crystal & symmetry & case & method & remark & result \\
\hline
TiPd4Al3 & R-3m & (11-20) surface, 10.9 Å film & HSE12 & - & D(E) averaged from about 0.2 eV below to about 0.2 eV above E$_{F}$ 0.393 states/eV per atom \\
Ta$_{8}$ScV$_{15}$ & R$\bar{3}$m & - & DFT-PBEsol & - & D(E) averaged from about 0.4 eV below to about 0.4 eV above E$_{F}$ 1.275 states/eV per atom \\
ordered InP$_{0.5}$As$_{0.5}$ & P3m1 & neutral As vacancy (site 1 of 4), 48 atoms/cell & r²SCAN+D3(BJ)-ATM & doubtful: the moment doesn't fit the electron count, so bands are partly filled on this k-mesh & total spin moment m$_{s}$ of the cell 0.875 Bohr magnetons; highest spin magnetic moment among all atomic sites 0.080 Bohr magnetons \\
CaWO4 & I41/a & Mg substituting for W, 1 in 8 & DFT-HSE06 & - & ΔE$_{sub}$ 8.85 eV \\
RhIr2Te6 & C2/m & - & TASK & - & D(E) averaged from about 0.4 eV below to about 0.4 eV above E$_{F}$ 0.237 states/eV per atom \\
CaMgGe & Pnma & - & DFT-HSE06 & - & calculated smallest direct gap 0.381 eV \\
TaZn$_{7}$ & Fm$\bar{3}$m & substitutional Hg on the Zn site (next to 12 Zn), on 1 of 28 sublattice sites & MACE-MPA-0 (machine-learned potential) & - & ΔE$_{sub}$ 0.60 eV \\
La$_{2}$SnI$_{2}$ & R$\bar{3}$m & substitutional Sr on the La site, on 1 of 14 sublattice sites & vdW-DF-cx & - & calculated HOMO-LUMO gap 0.000 eV \\